With PET-OMat-S (machine-learned potential), we obtain for NaInGa2S4 [I4/m] a polycrystalline shear modulus in the Voigt-Reuss-Hill approximation of 9.70 GPa, a polycrystalline Young's modulus (Hill) of 26.10 GPa, a highest Γ-point phonon frequency of the simulation cell of 362.1 cm^-1 and an isotropic Poisson ratio (VRH) of 0.345.